DFT results

AMSET (on r2SCAN's bands) run on Al4As2S3 (Cmc2_1), wavelength: 266, thickness: 1200, diameter: 40, bias: 3, gap: HSE06, bands: semilocal finished: electron mobility (μe) in the PD = 121.5 cm² V⁻¹ s⁻¹, hole mobility in the photodiode = 33.0 cm² V⁻¹ s⁻¹